Computed values

(111) surface of platinum with 25% of its fcc hollows occupied by oxygen in a 2×2 superstructure, surface Pt atom (bonded to 9 Pt, and to Cl of the adsorbate; 1.2 Å below the adsorbate-free surface's top heavy atom) beside reacted SiMe3Cl (split into C3H9Si (on O) and Cl (on Pt)), coverage = 0.94/nm2 by PBEsol ΔSCF on r²SCAN+rVV10 geometries (remark: its lab check passed, but had no case like this; other products may be lower) → EB(Pt 4f7/2) (EF = 0, calibrated to one experimental line) 71.19 eV, ΔEB(Pt 4f7/2) relative to the substrate line 0.13 eV